DFT results

Calculations on orthorhombic Co2PtSi6 (Immm) with LDA yield a volume of 13.4 Å³/atom.